perovskite BaTiO3 with 1 Na for Ba and 1 Ta for Ti in 8 formula units, one quasi-random cell, stress-free, space group Cm, pseudocubic axes a ≤ b ≤ c, single domain at 0 K and fixed strain; r2SCAN+rVV10 with PBEsol's Born charges and ε∞ (remark: this method missed its lab check; the cell is polar, so this may be a frozen ferroelectric's response; its force constants are noisier than usual); induced polarization along b at 1 MV/cm for the field polarity with the larger response: 5.98 μC cm⁻²; stored energy density ∫E dP from 0 to 1 MV/cm along b, on the softer side of the P–E curve: 3.17 J/cm³